Calculated properties

(1 1 0) tetragonal MnFe₂CoNi₂ surface (P4mm, no. 99), 6.9 Å slab
functional: HSE06 hybrid DFT
theoretical band gap Eg: 0.0 eV